We ran DFT-PBEsol on a single ruthenium adatom on Cu(100) whose surface layer is a quarter Ag (remark: the same calculation in r2SCAN+rVV10 missed its lab check on metal adatoms; the adatom is metastable, as it's lower once it enters or rearranges the surface; the added element's arrangement is assumed) and found that its adsorption energy from the free atom (negative if bound) is -4.228 eV.
When a single Ru adatom on Ru(0001) is calculated with r²SCAN+rVV10 (remark: this method missed its lab check on metal adatoms; functionals disagree on its spin), the adsorption energy from the free atom (negative if bound) is -5.267 eV.
When a single ruthenium adatom on Co(0001) whose surface layer is a quarter Cr is calculated with r²SCAN+rVV10 (remark: this method missed its lab check on metal adatoms; functionals disagree on its spin; the added element's arrangement is assumed), the adsorption energy from the free atom (negative if bound) is -5.329 eV.
When a single Rh adatom on Mo(110), with half a layer of O in threefold hollows (2×1) is calculated with rev-vdW-DF2 (remark: the same calculation in r2SCAN+rVV10 missed its lab check on metal adatoms; the adatom is metastable, as it's lower once it enters or rearranges the surface), the adsorption energy from the free atom (negative if bound) is -5.139 eV.
We ran RPBE on a single Mo adatom on Ta(110) with Zn in a quarter of its top layer (remark: the same calculation in r2SCAN+rVV10 missed its lab check on metal adatoms; the added element's arrangement is assumed) and found that its adsorption energy from the free atom (negative if bound) is -4.545 eV.
When a single molybdenum adatom on W(110) whose surface layer is a quarter Ge is calculated with r²SCAN+rVV10 (remark: this method missed its lab check on metal adatoms; the adatom is metastable, as it's lower once it enters or rearranges the surface; the added element's arrangement is assumed), the adsorption energy from the free atom (negative if bound) is -4.315 eV.
When an isolated Au atom adsorbed on the bare Ta termination of θ-TaN(0001) is calculated with RPBE (remark: the same calculation in r2SCAN+rVV10 missed its lab check on metal adatoms), the adsorption energy from the free atom (negative if bound) is -3.620 eV.
We ran RPBE on an isolated Rh adatom on two pseudomorphic Ir layers grown on Rh(111) (remark: the same calculation in r2SCAN+rVV10 missed its lab check on metal adatoms; the added element's arrangement is assumed) and found that its adsorption energy from the free atom (negative if bound) is -4.063 eV.